| compound | space group | case | functional | theoretical lowest direct bandgap [eV] | observed |
|---|---|---|---|---|---|
| rock-salt RbBr | Fm-3m | +2% biaxial strain in the (001) plane | GW (G0W0@PBE) | 6.671 | unstrained RbBr (NaCl structure, Fm-3m): band gap = 7.2 eV |
| alpha-GeTe | - | biaxial ε_∥ = +1.6%, (11-20) plane | DFT-LDA | 0.603 | - |
| Ge9Si | I-4m2 | +1.12% [001]/[110] shear strain | HSE | 0.911 | - |
| HfZrSnS6 | - | 2D slab, biaxial strain ε_∥ = +2.4% | r²SCAN | 1.310 | - |
| 2H-LiNbS2 | P63/mmc | at 8 GPa | GGA-PBEsol | 1.666 | - |
| MoO3 | - | 2D slab, biaxial strain ε_∥ = +0.75% | GGA-PBEsol | 2.662 | - |
| ZrOS | F-43m | - | GGA-PBEsol | 1.496 | - |
| HfTiO4 | P-421m | - | GW (G0W0@PBE) | 3.992 | - |
| Ga5PAs4 | R3m | - | PBE+D3(BJ) | 0.624 | GaP0.2As0.8 (alloy, F-43m): band gap = 1.67 eV (polycrystal, 1e+17 carriers per cm³, 300 K, direct, electroreflectance) |
| perovskite-type RbNbO3 | Amm2 | - | AM05 | 2.885 | - |
| InAlPAs | R3m | - | PBE+D3 | 0.710 | - |
| MoWS4 | P-6m2 | biaxial ε_∥ = +1%, (0001) plane | PBE0@PBE | 2.794 | unstrained Mo0.5W0.5S2 (alloy, P63/mmc): smallest direct gap = 1.86 eV (300 K, A exciton transition energy, exciton binding not added) |